- Si₃Ge in the P-4m2 structure with 12.5% Tl occupancy of the Ge sublattice (1.5×10²¹ cm⁻³), ordered alloy, periodic array of neutral dopants, at the undoped r2SCAN lattice, no spin-orbit coupling: LAK on r²SCAN geometries (remark: not checked against measurements; the band is ill-defined at some k-points) unfolded spectral weight at the Fermi level 62 %, thallium admixture in the band at the Fermi energy 14 %, host band weight on the substitution site before doping (at the Fermi surface) 4.2 %
- H/Si(001)-(2×1) with rebonded SB-type steps, reaction Ge2H6(g) + H* → GeH3* + GeH4(g) (exchange with a surface group; the molecule's Ge atom gives one of its own H atoms to the leaving group, and takes the surface's) at a surface Si atom that is rebonded to a step, 4.73 nm² cell: transition-state theory on ωB97M-V//r²SCAN+rVV10 with a CCSD(T) cluster correction (remark: not checked against measurements) log10(rate/s⁻¹) per free site from the gas at 1 Torr, 400 °C -6.1, log10(rate/s⁻¹) per free site from the gas at 1 Torr, 600 °C -3.9, log10(rate/s⁻¹) per free site from the gas at 1 Torr, 800 °C -2.4, log10(rate/s⁻¹) per free site from the gas at 1 Torr, 1000 °C -1.4, log10 of the rate constant in s⁻¹ from the adsorbed state at 400 °C 0.9, log10 of the rate constant in s⁻¹ from the adsorbed state at 600 °C 3.8
- fluorinated bixbyite In₂O₃(111) with a bridging fluorine density of 3.4 × 10¹⁴ cm⁻², Si atom (in C3H9Si; bonded to 3 C, and to F of the surface) of reacted SiMe3Cl (split into C3H9FSi (with F from the slab, with no bond to the surface) and Cl (on In)), coverage 0.56 per nm²: HSE06 ΔSCF on r²SCAN+rVV10 geometries (remark: its lab check passed, but had no case like this; other products may be lower) Si 2p3/2 core ionization energy (relative to the vacuum level of the surface with no adsorbate, calibrated using one experimental peak) 107.24 eV
- diffusion of Al along the (101̄1)[12̄10] symmetric tilt GB in hcp Ru: DFT (r2SCAN) (remark: this method missed its lab check) migration energy of the Al–vacancy pair on Ru sites along [12̄10] 1.90 eV, migration energy of the Al–vacancy pair on Ru sites along [101̄2̄] 2.53 eV
- hexagonal Ti (space group No. 194), suspended (101̄0)-oriented film, 0.51 nm in thickness,, 4 atomic layers, both faces Ti-terminated and cut 0.85 Å above the next layer: PBEsol on rescaled r²SCAN geometries (remark: a lower magnetic state may have been missed; functionals differ widely on its moments) electronic density of states at the Fermi energy, N(EF) 1.92 states/(eV atom)
- clean AlN(101̄0), surface N atom (bonded to 3 Al, and to Hf of the adsorbate; level with the adsorbate-free surface's top heavy atom) beside reacted Hf(NEtMe)4 (split into C9H24HfN3 (on Al and N) and C3H8N (on Al)), coverage 0.59 per nm²: PBEsol ΔSCF on r²SCAN+rVV10 geometries (remark: its lab check passed, but had no case like this; other products may be lower) N 1s core ionization energy (relative to the vacuum level of the surface with no adsorbate, calibrated using one experimental peak) 401.20 eV, N 1s binding energy shift relative to the substrate peak -0.15 eV
- gas-phase abstraction SiH(N(CH3)2)3 + Cl → SiH(N(CH2)(CH3))(N(CH3)2)2 + HCl: r²SCAN-D4//ωB97X-D3(BJ) molar reaction enthalpy ΔrH at T = 298 K -66.1 kJ/mol
- cubic TiC (space group No. 225), S bound to the Ti vacancy: DFT (r2SCAN) (remark: not checked against measurements; the lowest interstitial has a host atom off its site, which may take a high barrier to reach; in the undisturbed crystal it would dissolve less, bind to vacancies much more strongly and perhaps move faster; the lone vacancy reconstructs, with host C displaced off the lattice sites) log10 of the vacancy-to-host-atom ratio at which half of the sulfur is trapped at 100 °C -49.3, log10 of the vacancy-to-host-atom ratio at which half of the sulfur is trapped at 400 °C -26.9, log10 of the vacancy-to-host-atom ratio at which half of the sulfur is trapped at 800 °C -16.5